Si-Si bond cleavage in SiF3-SiH2OH (a cluster model of silicon) by HF in aqueous solution, 3 additional explicit water molecules, 1 M etchant, associative mechanism
functional: ωB97M-V/SMD//B3LYP-D4
remark: this method missed its lab check
overall free-energy barrier ΔG‡ (25 °C, largest climb from the reactants or any earlier minimum, even an off-pathway one): 83.1 kJ/mol
base-10 logarithm of the per-bond Eyring rate in s⁻¹ at 25 °C and an etchant concentration of 1 mol L⁻¹: -1.8
log k_2 (Eyring, per bond, k_2 in M⁻¹ s⁻¹, 25 °C, infinite dilution): -1.3

the aqueous cleavage of the Hf-O bond of Hf(OH)3-OHf(OH)3 (a cluster model of HfO2) by HO2⁻ (keeping its O-O bond), 3 further explicit waters, etchant at 1 mol/L, a path on which the metal first binds the new group
functional: r2SCAN-D4/SMD//B3LYP-D4
remark: this method missed its lab check; the metal has fewer neighbors than in many solids, so may react far more easily than its film; the metal may hold too few waters; ωB97M-V's barriers on metals are below measured ones; forms with a further bridge, which can be much lower, were left out
activation free energy at 25 °C (largest rise from the reactants or any earlier minimum): 40.8 kJ/mol
base-10 logarithm of the per-bond Eyring rate in s⁻¹ at 25 °C and an etchant concentration of 1 mol L⁻¹: 5.6

TiF3-NH2 + HCl reaction in water (Ti–N cleavage, cluster model of an oxidized Ti nitride surface), 3 additional explicit water molecules, 1 M preassociated etchant, incoming ligand binds to the metal first
functional: LC-ωPBE-D3(BJ)/SMD//B3LYP-D4
remark: this method missed its lab check; the metal has fewer neighbors than in many solids, so may react far more easily than its film; the metal may hold too few waters; ωB97M-V's barriers on metals are below measured ones
activation free energy at 25 °C (largest rise from the reactants or any earlier minimum): 65.4 kJ/mol
log10(k_Eyring/s⁻¹) per bond at 25 °C with 1 mol/L pre-associated etchant: 1.3

hydrolysis of the Si-Si bond in Si(SiH3)F2-SiH3 (a cluster model of silicon) in aqueous solution, no further explicit waters, etchant at 1 mol/L, direct path with no adduct
functional: LC-ωPBE-D3(BJ)/SMD//B3LYP-D4
remark: this method missed its lab check
activation free energy at 25 °C (largest rise from the reactants or any earlier minimum): 152.8 kJ/mol
log10(k_Eyring/s⁻¹) per bond at 25 °C in pure water: -14.0

the aqueous cleavage of the In-N bond of InCl2(H2O)-NHIn(OH)2(H2O) (a cluster model of InN) by acid hydrolysis with H3O⁺, 3 further explicit waters, etchant at 1 mol/L, hydrolysis
functional: ωB97M-V/C-PCM//B3LYP-D4
remark: this method missed its lab check; the metal has fewer neighbors than in many solids, so may react far more easily than its film; the metal may hold too few waters; ωB97M-V's barriers on metals are below measured ones; forms with a further bridge, which can be much lower, were left out
activation free energy at 25 °C (largest rise from the reactants or any earlier minimum): 74.8 kJ/mol
base-10 logarithm of the per-bond Eyring rate in s⁻¹ at 25 °C and an etchant concentration of 1 mol L⁻¹: -0.3

wet-etch reaction in which aqueous OH⁻ breaks the Si-Si bond of silicon modeled as a SiH2(SiH3)-SiH3 cluster, with 1 more explicit water and 1 M etchant, adduct-forming associative path
functional: DLPNO-CCSD(T)/CBS//B3LYP-D4 plus ωB97M-V/SMD solvation
remark: this method missed its lab check; the vibrations don't confirm a saddle; with so few waters the barrier may be far off
activation free energy at 25 °C (largest rise from the reactants or any earlier minimum): 38.5 kJ/mol
base-10 logarithm of the per-bond Eyring rate in s⁻¹ at 25 °C and an etchant concentration of 1 mol L⁻¹: 6.0

wet chemical oxidation of the Zn-Te bond in ZnTe (cluster model Zn(OH)(H2O)2-TeH) by aqueous H2O2, explicit solvation by 3 further H2O, 1 mol/L etchant, a pathway other than the lowest identified, oxidation proceeding in one step
functional: ωB97M-V/C-PCM//B3LYP-D4
remark: this method missed its lab check; probably too high, as this functional overestimates saddles with a long O-O bond; the metal has fewer neighbors than in many solids, so may react far more easily than its film; the metal may hold too few waters; ωB97M-V's barriers on metals are below measured ones
activation free energy at 25 °C (largest rise from the reactants or any earlier minimum): 108.2 kJ/mol

aqueous reaction Si(OH)3-OH + H3O⁺ (acid hydrolysis of the Si-O bond), no extra explicit H2O, [etchant] = 1 M, associative mechanism
functional: DLPNO-CCSD(T)/CBS//B3LYP-D4 plus ωB97M-V/SMD solvation
remark: this method missed its lab check; with so few waters the barrier may be far off
activation free energy at 25 °C (largest rise from the reactants or any earlier minimum): 48.2 kJ/mol
base-10 logarithm of the per-bond Eyring rate in s⁻¹ at 25 °C and an etchant concentration of 1 mol L⁻¹: 4.4

Si-N bond breaking by 2 HF (aqueous, Si3N4 cluster model Si(NH2)2(OH)-NH2), 1 M pre-complexed etchant, +3 explicit H2O, associative route
functional: DLPNO-CCSD(T)/CBS//B3LYP-D4 plus ωB97M-V/SMD solvation
remark: this method missed its lab check; ωB97M-V's Si-N barriers are far below those from measured etch rates
activation free energy at 25 °C (largest rise from the reactants or any earlier minimum): 51.9 kJ/mol
log10(k_Eyring/s⁻¹) per bond at 25 °C with 1 mol/L pre-associated etchant: 3.7

Si-C bond-breaking step in wet etching of low-k OSG (modeled by the Si(OSiH3)2(OH)-CH3 cluster) by HF plus H3O⁺ in water, associative alternative to the most favorable pathway found, 1 M etchant as a preformed complex, 3 added explicit waters
functional: LC-ωPBE-D3(BJ)/SMD//B3LYP-D4
remark: this method missed its lab check
activation free energy at 25 °C (largest rise from the reactants or any earlier minimum): 174.7 kJ/mol

Ge-H scission in the SiGe cluster model GeH2(SiH3)-H by H2O, assisted by NH3, in water, adduct-free direct pathway, 1 M etchant, 3 added explicit waters
functional: ωB97M-V/SMD//B3LYP-D4
remark: this method missed its lab check; ωB97M-V's barriers for Ge and SiGe are far above those from measured etch rates
activation free energy at 25 °C (largest rise from the reactants or any earlier minimum): 146.8 kJ/mol
base-10 logarithm of the per-bond Eyring rate in s⁻¹ at 25 °C and an etchant concentration of 1 mol L⁻¹: -12.9
log k_2 (Eyring, per bond, k_2 in M⁻¹ s⁻¹, 25 °C, infinite dilution): -12.9

aqueous cleavage of the Si-O bond of SiF-O at a corner of the cube Si8O12, whose other corners bear H (a cluster model of SiO2) by water, microsolvated by 3 additional waters, in pure water, associative channel
functional: ωB97M-V/SMD//B3LYP-D4
remark: this method missed its lab check
activation free energy at 25 °C (largest rise from the reactants or any earlier minimum): 65.2 kJ/mol
log10(k_Eyring/s⁻¹) per bond at 25 °C in pure water: 1.4

the aqueous cleavage of the Si-Cl bond of Si(SiH3)3-Cl (a cluster model of silicon after a halogen's etch) by H3PO4, 3 further explicit waters, etchant at 1 mol/L, associative path
functional: LC-ωPBE-D3(BJ)/SMD//B3LYP-D4
remark: this method missed its lab check; rough, as its top isn't a saddle
activation free energy at 25 °C (largest rise from the reactants or any earlier minimum): 53.0 kJ/mol
base-10 logarithm of the per-bond Eyring rate in s⁻¹ at 25 °C and an etchant concentration of 1 mol L⁻¹: 3.5

the aqueous cleavage of the Sc-N bond of ScCl2(H2O)-NHSc(OH)2(H2O) (a cluster model of ScN) by HF with H3O⁺, 3 further explicit waters, etchant at 1 mol/L, its parts already together, a path on which the metal first binds the new group
functional: ωB97M-V/C-PCM//B3LYP-D4
remark: this method missed its lab check; a structure keeps a stray imaginary mode; rough, as its top isn't a saddle; the metal has fewer neighbors than in many solids, so may react far more easily than its film; the metal may hold too few waters; ωB97M-V's barriers on metals are below measured ones; forms with a further bridge, which can be much lower, were left out
activation free energy at 25 °C (largest rise from the reactants or any earlier minimum): 78.0 kJ/mol
log10(k_Eyring/s⁻¹) per bond at 25 °C with 1 mol/L pre-associated etchant: -0.9

acid hydrolysis of the Si–O bond in the low-k organosilicate cluster model Si(CH3)F2-OSiH3 by aqueous H3O⁺, 3 additional explicit water molecules, 1 M etchant, associative mechanism
functional: LC-ωPBE-D3(BJ)/SMD//B3LYP-D4
remark: this method missed its lab check; probably too high, as the hydronium must stay beside the bond
activation free energy at 25 °C (largest rise from the reactants or any earlier minimum): 96.2 kJ/mol
base-10 logarithm of the per-bond Eyring rate in s⁻¹ at 25 °C and an etchant concentration of 1 mol L⁻¹: -4.1

oxidation of the Ge–Ge bond in the Ge model cluster GeH2(GeH3)-GeH3 by aqueous H2O2, 1 mol/L etchant, direct one-step oxidation, no extra explicit H2O
functional: r2SCAN-D4/SMD//B3LYP-D4
remark: this method missed its lab check; a closed shell was kept, though an open one is lower; B3LYP-D4 and ωB97M-V disagree, so the saddle may be misplaced; ωB97M-V's barriers for Ge and SiGe are far above those from measured etch rates
activation free energy at 25 °C (largest rise from the reactants or any earlier minimum): 114.3 kJ/mol
base-10 logarithm of the per-bond Eyring rate in s⁻¹ at 25 °C and an etchant concentration of 1 mol L⁻¹: -7.2

OH⁻-induced splitting of Si(OSiH3)F2-OSiH3 (SiO2 model cluster) at its Si–O bond under aqueous conditions, with 1 more explicit water and 1 M etchant, adduct-forming associative path
functional: DLPNO-CCSD(T)/CBS//B3LYP-D4 plus ωB97M-V/SMD solvation
remark: this method missed its lab check; with so few waters the barrier may be far off
activation free energy at 25 °C (largest rise from the reactants or any earlier minimum): 63.3 kJ/mol
base-10 logarithm of the per-bond Eyring rate in s⁻¹ at 25 °C and an etchant concentration of 1 mol L⁻¹: 1.7

hydrolysis of the Ge–O bond of Ge(OH)3-OH in aqueous solution, microsolvated by 3 additional waters, in pure water, associative channel
functional: PBE0-D3(BJ)/SMD//B3LYP-D4
remark: this method missed its lab check
activation free energy at 25 °C (largest rise from the reactants or any earlier minimum): 57.2 kJ/mol
log10(k_Eyring/s⁻¹) per bond at 25 °C in pure water: 2.8

the aqueous cleavage of the Si-N bond of Si(NH2)3-NH2 (a cluster model of silicon nitride) by HF, 1 further explicit water, etchant at 1 mol/L, an alternative to the lowest path found, associative path
functional: ωB97M-V/C-PCM//B3LYP-D4
remark: this method missed its lab check; ωB97M-V's Si-N barriers are far below those from measured etch rates
activation free energy at 25 °C (largest rise from the reactants or any earlier minimum): 24.0 kJ/mol

H3PO4 attack on a TiF3-OTi(OH)3 cluster representing TiO2 with Ti–O bond rupture in aqueous medium, explicit solvation by 3 further H2O, 1 mol dm⁻³ etchant, mechanism in which the metal first coordinates the new ligand
functional: ωB97M-V/C-PCM//B3LYP-D4
remark: this method missed its lab check; the metal has fewer neighbors than in many solids, so may react far more easily than its film; the metal may hold too few waters; ωB97M-V's barriers on metals are below measured ones; forms with a further bridge, which can be much lower, were left out
activation free energy at 25 °C (largest rise from the reactants or any earlier minimum): 52.3 kJ/mol
base-10 logarithm of the per-bond Eyring rate in s⁻¹ at 25 °C and an etchant concentration of 1 mol L⁻¹: 3.6

H3O⁺-mediated Si–N hydrolysis in the SiN_x cluster model SiF3-NHSi(OH)3 in aqueous acid, extra explicit waters: 3, etchant: 1 M, mechanism: associative, path: alternative to the lowest found
functional: PBE0-D3(BJ)/SMD//B3LYP-D4
remark: this method missed its lab check; ωB97M-V's Si-N barriers are far below those from measured etch rates
activation free energy at 25 °C (largest rise from the reactants or any earlier minimum): 54.8 kJ/mol

hydrolysis of the Si–O bond in SiF3-OTi(OH)3 (titanium silicate cluster model) by water in aqueous solution, 3 additional explicit water molecules, pure water, associative pathway, not the lowest one found
functional: LC-ωPBE-D3(BJ)/SMD//B3LYP-D4
remark: this method missed its lab check; the metal has fewer neighbors than in many solids, so may react far more easily than its film; the metal may hold too few waters; forms with a further bridge, which can be much lower, were left out
activation free energy at 25 °C (largest rise from the reactants or any earlier minimum): 55.9 kJ/mol

the aqueous cleavage of the Ge-Si bond of GeH2-Si on an edge of a ten-atom cage cut from silicon and capped with H, as on a (100) face, with Si elsewhere (a cluster model of SiGe) by F⁻, 3 further explicit waters, etchant at 1 mol/L, direct path with no adduct
functional: LC-ωPBE-D3(BJ)/SMD//B3LYP-D4
remark: this method missed its lab check; ωB97M-V's barriers for Ge and SiGe are far above those from measured etch rates
activation free energy at 25 °C (largest rise from the reactants or any earlier minimum): 176.9 kJ/mol
base-10 logarithm of the per-bond Eyring rate in s⁻¹ at 25 °C and an etchant concentration of 1 mol L⁻¹: -18.2

HCl attack on a GeH2(OH)-SeGeH3 cluster representing GeSe with Ge–Se bond rupture in aqueous medium, 3 extra waters included explicitly, relative to the preassociated etchant at 1 M, direct path without adduct, other than the lowest found
functional: ωB97M-V/C-PCM//B3LYP-D4
remark: this method missed its lab check; the vibrations don't confirm a saddle
activation free energy at 25 °C (largest rise from the reactants or any earlier minimum): 67.4 kJ/mol

the aqueous cleavage of the Al-N bond of Al(OH)2(H2O)-NHAl(OH)2(H2O) (a cluster model of AlN) by HBr, 3 further explicit waters, etchant at 1 mol/L, its parts already together, an alternative to the lowest path found, direct path with no adduct
functional: ωB97M-V/C-PCM//B3LYP-D4
remark: this method missed its lab check; the metal has fewer neighbors than in many solids, so may react far more easily than its film; the metal may hold too few waters; ωB97M-V's barriers on metals are below measured ones; forms with a further bridge, which can be much lower, were left out
activation free energy at 25 °C (largest rise from the reactants or any earlier minimum): 79.0 kJ/mol

oxidation by aqueous ClO⁻ of the Si-Si bond at a (100)-like Si(OH)F-Si edge site of the H-terminated Si10 cage model of silicon, explicit solvation by 3 further H2O, 1 mol/L etchant, a pathway other than the lowest identified, oxidation proceeding in one step
functional: ωB97M-V/SMD//B3LYP-D4
remark: this method missed its lab check; only the oxidant's O transfer was searched, and its Cl transfer may be much faster
activation free energy at 25 °C (largest rise from the reactants or any earlier minimum): 34.7 kJ/mol

the aqueous cleavage of the Si-O bond of SiF3-OAl(OH)3⁻ (a cluster model of a silicate of Al) by water, 3 further explicit waters, in pure water, an alternative to the lowest path found, associative path
functional: ωB97M-V/SMD//B3LYP-D4
remark: this method missed its lab check; the metal has fewer neighbors than in many solids, so may react far more easily than its film; the metal may hold too few waters; forms with a further bridge, which can be much lower, were left out
activation free energy at 25 °C (largest rise from the reactants or any earlier minimum): 53.1 kJ/mol

the aqueous cleavage of the In-P bond of In(OH)2(H2O)-PH2 (a cluster model of InP) by OH⁻, 2 further explicit waters, etchant at 1 mol/L, hydrolysis
functional: DLPNO-CCSD(T)/CBS//B3LYP-D4 plus ωB97M-V/SMD solvation
remark: this method missed its lab check; the metal has fewer neighbors than in many solids, so may react far more easily than its film; the metal may hold too few waters; ωB97M-V's barriers on metals are below measured ones
activation free energy at 25 °C (largest rise from the reactants or any earlier minimum): 108.6 kJ/mol
base-10 logarithm of the per-bond Eyring rate in s⁻¹ at 25 °C and an etchant concentration of 1 mol L⁻¹: -6.2

Si-Br scission by OH⁻ (aq., Si(SiH3)3-Br cluster for post-halogen-etch Si), extra explicit waters: 4, etchant: 1 M, mechanism: associative, path: alternative to the lowest found
functional: LC-ωPBE-D3(BJ)/SMD//B3LYP-D4
remark: this method missed its lab check; rough, as a constrained structure stands in for a saddle
activation free energy at 25 °C (largest rise from the reactants or any earlier minimum): 34.3 kJ/mol

aqueous-phase H2F3⁻-induced scission of the silicon–oxygen bond in Si(OH)3-OPO(OH)2 (a cluster representing phosphorus-doped silica glass), extra explicit waters: 3, etchant: 1 M, mechanism: associative, path: alternative to the lowest found
functional: ωB97M-V/SMD//B3LYP-D4
remark: this method missed its lab check
activation free energy at 25 °C (largest rise from the reactants or any earlier minimum): 43.5 kJ/mol

HF-assisted hydrolysis of the Si–Br bond in SiH3-Br in aqueous solution, 3 additional explicit water molecules, 1 M etchant, associative mechanism
functional: PBE0-D3(BJ)/SMD//B3LYP-D4
remark: this method missed its lab check; another of the molecules may react from a side branch more easily; another path, with a much lower barrier, may be taken instead; rough, as its top isn't a saddle
activation free energy at 25 °C (largest rise from the reactants or any earlier minimum): 29.5 kJ/mol
base-10 logarithm of the per-bond Eyring rate in s⁻¹ at 25 °C and an etchant concentration of 1 mol L⁻¹: 7.6

the aqueous cleavage of the Si-C bond of Si(OH)3-CH3 (a cluster model of a low-k organosilicate) by acid hydrolysis with H3O⁺, 2 further explicit waters, etchant at 1 mol/L, dissociative path
functional: PBE0-D3(BJ)/SMD//B3LYP-D4
remark: this method missed its lab check; probably too high, as the hydronium must stay beside the bond
activation free energy at 25 °C (largest rise from the reactants or any earlier minimum): 156.8 kJ/mol
base-10 logarithm of the per-bond Eyring rate in s⁻¹ at 25 °C and an etchant concentration of 1 mol L⁻¹: -14.7